Computed values

[r²SCAN+rVV10] BaCa2Br6 in P-31m: net moment = 0.00 μB/atom